Computed values

Formula, Space group, Theory, Remark, Result
Cd1 Cu2 S2 Se2 Sn1, "Fmm2, orthorhombic", HSE06+SOC, -, intrinsic carrier concentration at 600 K 5.8e+15 per cm³; intrinsic carrier concentration at 900 K 1.8e+17 per cm³
KHgSb, P63/mmc, HSE06+SOC, -, intrinsic carrier concentration at 300 K 5.2e+16 per cm³; intrinsic carrier concentration at 600 K 2e+18 per cm³; intrinsic carrier concentration at 900 K 8.8e+18 per cm³
half-Heusler ScNiBi, -, r2SCAN+SOC, "The undoped crystal's own electrons and holes change the coefficient by 10 μV/K or more up to 10¹⁸ per cm³ at 300 K, up to 10²⁰ at 600 K and up to 10²⁰ at 900 K, and the second set's often at heavier doping and lower temperature too. Those values, of which some even have their sign reversed, hang on the gap, and on giving electrons and holes the same relaxation time. HSE06 gives these bands a gap of 0.18 eV", intrinsic carrier concentration at 300 K 9.4e+17 per cm³; intrinsic carrier concentration at 600 K 1.8e+19 per cm³; intrinsic carrier concentration at 900 K 6.3e+19 per cm³
Li1 Mo1 S2, "P-1, triclinic", r2SCAN+SOC, "The undoped crystal's own electrons and holes change the coefficient by 10 μV/K or more up to 10¹⁹ per cm³ at 900 K, and the second set's often at heavier doping and lower temperature too. Those values hang on the gap, and on giving electrons and holes the same relaxation time. r2SCAN usually makes a gap too narrow. HSE06 gives these bands a gap of 1.59 eV", intrinsic carrier concentration at 600 K 1.1e+16 per cm³; intrinsic carrier concentration at 900 K 8.8e+17 per cm³
Cu2 In2 S3 Se1, "C2, monoclinic", HSE06+SOC, -, intrinsic carrier concentration at 600 K 6.6e+14 per cm³; intrinsic carrier concentration at 900 K 4.7e+16 per cm³
Ba2BiInSe5, Cmc21, HSE06+SOC, -, intrinsic carrier concentration at 900 K 4.9e+15 per cm³
AgSbO3, Fd-3m, r2SCAN+SOC, "The undoped crystal's own electrons and holes change the coefficient by 10 μV/K or more up to 10¹⁸ per cm³ at 600 K and up to 10¹⁹ at 900 K, and the second set's often at heavier doping and lower temperature too. Those values, of which some even have their sign reversed, hang on the gap, and on giving electrons and holes the same relaxation time. r2SCAN usually makes a gap too narrow. HSE06 gives these bands a gap of 2.00 eV; The holes are so heavy that they may hop rather than move in bands, which the calculation assumes", intrinsic carrier concentration at 600 K 4.3e+16 per cm³; intrinsic carrier concentration at 900 K 1.2e+18 per cm³
Al1 Ga1 Se1 Te3 Zn1, "P1, triclinic", HSE06+SOC, -, intrinsic carrier concentration at 900 K 3.2e+14 per cm³